First-principles data

* La₂Cs₂SeSTe₂ [Pm]: DFT-HSE06 formation energy referenced to the R3m phases of LaCsSeTe and LaCsSTe 1.325 meV per atom